Formula	Space group	System	Functional	Result
TaW	-	(100) slab, ≈8 Å thick, Ta → V substitution at the outermost Ta sites	GGA-PBE	⟨dNN⟩ 2.676 angstrom; out-of-plane distance between the outermost atoms 6.001 angstrom; nearest-neighbour separation between a substitutional atom and the host film 2.643 angstrom
AlGa2P3(100)	Cmc2_1	film thickness 17.5 Å	GGA-PBE	⟨dNN⟩ 2.361 angstrom; separation of the film's two opposite outermost atomic planes 15.86 angstrom; shortest interatomic distance d_min 2.314 angstrom